Ge(111), with one Cl on each top Ge atom, after adsorbing 6.4 Cl per nm², 1.25 nm² cell
functional: HSE06//r2SCAN+rVV10
remark: a rebuilt layer, which a real surface needn't reach; r2SCAN+rVV10 missed its lab check on level shifts
E_vac(modified) − E_vac(unmodified), each relative to the potential deep in the slab: -0.05 eV

initially clean GaAs(110) with 2.2 adsorbed HBr molecules per nm², cell area 1.35 nm²
functional: rev-vdW-DF2//r2SCAN+rVV10
remark: r2SCAN+rVV10 missed its lab check on level shifts
E_vac(modified) − E_vac(unmodified), each relative to the potential deep in the slab: 0.62 eV